{"formula": "TaNb4B6", "sg": "Cmmm", "xc": "DFT-r2SCAN", "ħω_p (intraband, unscreened) [eV]": 5.15, "lowest bare plasma energy over all polarisations [eV]": 4.94, "lowest plasmon energy ħω_pl [eV]": 23.19, "solar absorptance of an opaque sample [%]": 41, "T_lum (film thickness 10 nm) [%]": 25, "spectral extent of optical hyperbolicity [eV]": 0.00}
{"formula": "cubic Ga1 Ir1 Ru1 V1", "sg": "F4̄3m, no. 216", "xc": "DFT-r2SCAN", "Js [T]": 0.22, "spin polarization of the density of states at the Fermi level [%]": 98}
{"formula": "monoclinic Ca2 Ir2 Zn3", "sg": "C2/m, no. 12", "xc": "DFT-r2SCAN", "C46 [GPa]": 0.2}
{"formula": "cubic Fe5 Ta1", "sg": "F4̄3m, no. 216", "xc": "DFT-r2SCAN", "volume per atom [A^3/atom]": 12.8}
{"formula": "BaTa3Se6", "sg": "P63/mcm", "xc": "r2SCAN+rVV10", "electric field gradient Vzz at Ba [×10²¹ V/m²]": -13.3, "η of the EFG at Ba": 0.00, "magnitude of e²qQ/h at the Ba site [MHz]": 75.7, "highest nuclear quadrupole resonance frequency of barium [MHz]": 37.8, "electric field gradient Vzz at Se [×10²¹ V/m²]": -3.39, "η of the EFG at Se": 0.48}
{"formula": "rhombohedral Au2 Ba6 Cu1 Rh1", "sg": "R3, no. 146", "xc": "DFT-r2SCAN", "Ba-5d N(EF) per eV per Ba atom": 0.54, "Rh-4d N(EF) per eV per Rh atom": 0.13, "Cu-3d N(EF) per eV per Cu atom": 0.022, "Au-5d N(EF) per eV per Au atom": 0.016}
{"formula": "trigonal C2 Sc1 Zr3", "sg": "P3̄m1, no. 164", "xc": "DFT-r2SCAN", "reflectance dip wavelength [nm]": 520, "reflectance at the local minimum of the reflection spectrum [%]": 28}
{"formula": "Ba3Cu2Sn4", "sg": "C2/m", "xc": "DFT-r2SCAN", "plasma frequency ωp [eV]": 2.64, "rms band velocity at the Fermi level [×10⁵ m/s]": 3.70, "ρλ [×10⁻¹⁶ Ω m²]": 31.3, "minimum plasma energy ħω_p [eV]": 1.38, "largest intraband plasma frequency [eV]": 3.12, "ρ0λ along the best axis [×10⁻¹⁶ Ω m²]": 23.3}
{"formula": "triclinic C₁₄H₇F₄NO", "sg": "P1̄, no. 2", "xc": "r2SCAN+rVV10", "magnitude of e²qQ/h at the N site [MHz]": 4.57, "highest nuclear quadrupole resonance frequency of nitrogen [MHz]": 3.60}
{"formula": "tetragonal Al3 Pd2 Pt1", "sg": "P4/mmm, no. 123", "xc": "DFT-r2SCAN", "ε2^inter(3 eV)": 9.7, "ε2^inter(5 eV)": 5.5}
{"formula": "tetragonal Gd1 Mn2 O5 Ra1", "sg": "P4/mmm, no. 123", "xc": "r2SCAN+U", "magnetic moment on the gadolinium atom [μ_B]": 6.90}
{"formula": "Mo3Cr", "sg": "Fm-3m", "xc": "DFT-r2SCAN", "average Bader charge of Mo [e]": -0.09, "average Bader charge of Cr [e]": 0.28}
{"formula": "monoclinic Ni5 Si3", "sg": "C2/c, no. 15", "xc": "DFT-r2SCAN", "Ni 3d orbital occupancy per atom": 8.9, "EF-referenced center of mass of the occupied Ni 3d partial DOS [eV]": -2.56, "Si 3p orbital occupancy per atom": 3.0, "EF-referenced center of mass of the occupied Si 3p partial DOS [eV]": -4.78}
{"formula": "tetragonal Ba2 Ga5 Ru2", "sg": "P4/mmm, no. 123", "xc": "DFT-r2SCAN", "Ba 5p orbital occupancy per atom": 5.9, "EF-referenced center of mass of the occupied Ba 5p partial DOS [eV]": -14.12, "Ru 4d orbital occupancy per atom": 7.5, "EF-referenced center of mass of the occupied Ru 4d partial DOS [eV]": -2.28, "Ga 4s orbital occupancy per atom": 1.4, "EF-referenced center of mass of the occupied Ga 4s partial DOS [eV]": -6.04}
{"formula": "trigonal As1 Cl6 Cs1 Pb1", "sg": "P312, no. 149", "xc": "r2SCAN+rVV10", "Cs 5p orbital occupancy per atom": 6.0, "Cs 5p-band center vs. VBM (occupied states) [eV]": -6.52, "Pb 6s orbital occupancy per atom": 2.0, "Pb 6s-band center vs. VBM (occupied states) [eV]": -5.76, "Pb 6p orbital occupancy per atom": 1.2, "As 4s orbital occupancy per atom": 2.0}
{"formula": "KEuCr2O8", "sg": "C2/m", "xc": "DFT-HSE06", "theoretical lowest direct bandgap [eV]": 3.34}